monoclinic Li2SiS3 (space group Cc)
functional: GW (G0W0@r²SCAN)
calculated band gap: 5.11 eV

C15 NbCo2, uniaxial [111] strain of +1%
functional: PBEsol+DMFT
calculated band gap: 0.00 eV
experiment: unstrained NbCo2 (MgCu2 type, Fd-3m): band gap 0 eV (a metal, no gap)